Simulation summary

crystal	space group	system	functional	remark	result
3C-carborundum	F4̄3m	+1% equibiaxial strain in (001)	Tersoff (force field)	-	strain energy Es 3.032 meV/atom; mean in-plane stress σ∥ (positive = tensile) 4.748 GPa
Ga₄CaO₇	C2/c	+2% equibiaxial strain in (001)	GFN1-xTB (tight binding)	-	strain energy Es 4.616 meV/atom; mean in-plane stress σ∥ (positive = tensile) 2.688 GPa
Bi₂AsSb₃Se₄Te₅	-	nanosheet, uniaxial strain εxx = +2.4%, x ∥ shortest lattice vector	LDA	-	strain energy Es 3.426 meV/atom; 2D uniaxial stress σ (positive in tension) 1.548 N/m
GeSi₂	P3̄m1	-1.2% equibiaxial strain in (0001)	PET-MAD-S 1.6 (machine-learned potential)	-	strain energy Es 3.610 meV/atom; mean in-plane stress σ∥ (positive = tensile) -2.344 GPa
CoNi4Si10	I4/m	+2% biaxial strain in the (001) plane	MACE-MPA-0 (machine-learned potential)	-	strain energy Es 5.929 meV/atom; mean in-plane stress σ∥ (positive = tensile) 3.535 GPa
LaB2	P6/mmm	+3% biaxial strain in the (11-20) plane	PBE	doubtful	strain energy Es 4.203 meV/atom
β-FeP4	C2/c	-1.5% biaxial strain in the (001) plane	PET-OMat-S (machine-learned potential)	-	strain energy Es 7.309 meV/atom; mean in-plane stress σ∥ (positive = tensile) -5.504 GPa
TaGaBa₂O₆	P4/mmm	+2.4% equibiaxial strain in (100)	PBEsol	-	strain energy Es 13.56 meV/atom; mean in-plane stress σ∥ (positive = tensile) 6.553 GPa
cubic perovskite MoBaO₃	Pm3̄m	-2% equibiaxial strain in (110)	vdW-DF-C09	-	strain energy Es 11.82 meV/atom; mean in-plane stress σ∥ (positive = tensile) -7.510 GPa
TaV2W3	Cmmm	+1.5% uniaxial strain along [100], other dimensions held	PET-OMat-S (machine-learned potential)	-	strain energy Es 3.780 meV/atom; uniaxial stress σ (positive in tension) 5.115 GPa
HfZrO₄ (hafnium zirconate)	P4̄m2	uniaxial [110] strain of +0.8%	PBEsol	-	strain energy Es 0.881 meV/atom; uniaxial stress σ (positive in tension) 3.540 GPa
Ni₂CeSiGe	I4mm	+2.25% shear deformation between [001] and [110]	PBE	-	strain energy Es 1.326 meV/atom; shear stress τ 1.242 GPa
PAsO4	Pnma	-3% biaxial strain in the (100) plane, other dimensions held	r2SCAN+D3(BJ)	-	strain energy Es 15.19 meV/atom; mean in-plane stress σ∥ (positive = tensile) -6.405 GPa
SnPbSTe	Pmm2	(001) biaxial strain, ε∥ = +3%, ε⊥ = 0	PBE	-	strain energy Es 15.13 meV/atom; mean in-plane stress σ∥ (positive = tensile) 2.381 GPa
Hf2TiGeO8	P2	+1.5% uniaxial strain along [001]	PBEsol	-	strain energy Es 0.880 meV/atom; uniaxial stress σ (positive in tension) 1.611 GPa
InSc₄YN₆	Amm2	-2.4% equibiaxial strain in (001)	r2SCAN	-	strain energy Es 11.80 meV/atom; mean in-plane stress σ∥ (positive = tensile) -5.510 GPa
Nb₃TaP₄	C2	+3% equibiaxial strain in (001)	PBEsol	-	strain energy Es 37.19 meV/atom; mean in-plane stress σ∥ (positive = tensile) 12.09 GPa
Hf₂SrBaO₆	P4/mmm	+1.5% shear deformation between [110] and [001]	PBE	-	strain energy Es 0.853 meV/atom; shear stress τ 1.279 GPa
Ga3Al3P4As2	Pmm2	+2% uniaxial strain along [010], other dimensions held	SevenNet-l3i5 (machine-learned potential)	-	strain energy Es 3.479 meV/atom; uniaxial stress σ (positive in tension) 2.530 GPa
BiHfCl	-	nanosheet, ε_biax = +2% in plane	PET-OMat-S (machine-learned potential)	-	strain energy Es 6.898 meV/atom; avg. in-plane σ2D (tension > 0) 1.550 N/m
L10 CuNi	-	(100) biaxial strain, ε∥ = +4.5%, ε⊥ = 0	PET-OMAD-S (machine-learned potential)	-	strain energy Es 50.86 meV/atom; mean in-plane stress σ∥ (positive = tensile) 15.08 GPa
CuAu-type InGaAs₂	-	+0.5% equibiaxial strain in (001)	PBEsol	-	strain energy Es 0.346 meV/atom; mean in-plane stress σ∥ (positive = tensile) 0.444 GPa
ZrHf₄Se₁₀	-	nanosheet, ε_biax = +4.8% in plane	r2SCAN	-	strain energy Es 47.76 meV/atom; avg. in-plane σ2D (tension > 0) 3.545 N/m
CoVSi	F4̄3m	uniaxial [001] strain of +3%	PET-OMat-S+D3(BJ) (machine-learned potential)	-	strain energy Es 8.467 meV/atom; uniaxial stress σ (positive in tension) 7.121 GPa
SiO2	P1	+1% biaxial strain in the (001) plane	Tersoff (force field)	-	strain energy Es 1.015 meV/atom; mean in-plane stress σ∥ (positive = tensile) 0.880 GPa
Sn₂Si₃Ge₅	Imm2	+2% equibiaxial strain in (001)	GFN1-xTB (tight binding)	-	strain energy Es 5.794 meV/atom; mean in-plane stress σ∥ (positive = tensile) 1.827 GPa
CdZn₄MgO₆	P3m1	+0.8% equibiaxial strain in (0001)	PET-OMAD-S+D3(BJ) (machine-learned potential)	-	strain energy Es 0.889 meV/atom; mean in-plane stress σ∥ (positive = tensile) 1.392 GPa
4H-zinc monosulfide	-	-1.6% equibiaxial strain in (0001)	PBEsol	-	strain energy Es 5.283 meV/atom; mean in-plane stress σ∥ (positive = tensile) -2.627 GPa
Nb₂Hf₃C₅	R3̄m	+2.4% equibiaxial strain in (0001)	MACE-MPA-0 (machine-learned potential)	-	strain energy Es 24.20 meV/atom; mean in-plane stress σ∥ (positive = tensile) 12.98 GPa
Al₂Li₂SiGe₃O₁₂	P1	uniaxial [100] strain of -1.6%	rigid-ion Morse (force field)	-	strain energy Es 1.277 meV/atom; uniaxial stress σ (positive in tension) -2.380 GPa
In₅BN₄P₂	P3m1	(0001) biaxial strain, ε∥ = +2%, ε⊥ = 0	PBEsol	-	strain energy Es 9.724 meV/atom; mean in-plane stress σ∥ (positive = tensile) 4.674 GPa
ZnCdS₂	P6₃mc	+2% equibiaxial strain in (101̄0)	MACE-MPA-0+D3(BJ) (machine-learned potential)	-	strain energy Es 5.695 meV/atom; mean in-plane stress σ∥ (positive = tensile) 2.033 GPa